Q: What does optPBE-vdW give for Ir5InAl4 (110) (P4/mmm) (8.4 Å thick) (remark: doubtful: it includes the strain energy of another functional's geometry)?
A: The surface energy per unit area is 1.87 J/m².

Task: estimate the DFT-r2SCAN result for Pt4Pd3Sb (100) (I4/mmm) (4.0 Å thick).
Answer: surface energy per unit area 1.64 J/m²

Q: What does mBJ give for selenium replacing silicon (Se(Si)) in Si2CN4 (Pc) (site fraction 1/8)?
A: The theoretical max. energy gap near EF is 3.502 eV and the theoretical HOMO-LUMO energy gap ΔEHL is 3.502 eV.

Task: estimate the DFT (LDA) result for La6CN2 (100) (P-1) (10.7 Å thick).
Answer: DOS near EF (about ±0.2 eV) 0.900 states/eV per atom